Calculated properties

We ran ωB97X-D3(BJ) on gaseous ScCl3(NMe3)⁻ (doublet, anion of: trichloro(trimethylamine)scandium) and found that its Hirshfeld charge on Sc is 0.16 e, its Hirshfeld q_min(Cl) is -0.43 e, its most positive Hirshfeld charge on a single Cl atom is -0.40 e, its Hirshfeld charge on the trimethylamine ligand is 0.07 e, its Hirshfeld spin density on Sc is 0.86 and its lowest integrated spin density on a single Cl atom (Hirshfeld partitioning) is 0.02. When gaseous ScH(OiPr)2⁻ (doublet, anion of: hydridodiisopropoxoscandium) is calculated with ωB97X-D3(BJ), the Hirshfeld charge on Sc is 0.08 e, the net Hirshfeld charge on the single-atom hydrogen ligand of the central scandium is -0.29 e, the Hirshfeld charge on each isopropoxo ligand is -0.39 e, the Hirshfeld spin density on Sc is 0.92, the Hirshfeld spin density on the terminal H of the central Sc atom is 0.01 and the Hirshfeld spin population on each isopropoxo ligand is 0.04.